Calculated properties

At the DLPNO-CCSD(T)/CBS//B3LYP-D4 plus ωB97M-V/SMD solvation with no outer waters and a literature proton hydration energy level, the aqueous equilibrium [NbO(OH)3(H2O)2] + NO3⁻ + H⁺ ⇌ [NbO(NO3)(OH)2(H2O)2] + H2O (ligand, in any protonation state: nitrate) (remark: not checked against measurements, and ωB97M-V/SMD's mean absolute error on binding constants is 8.1 log units) shows a logarithm of the equilibrium constant (log_10 K) at 25 °C of 2.0.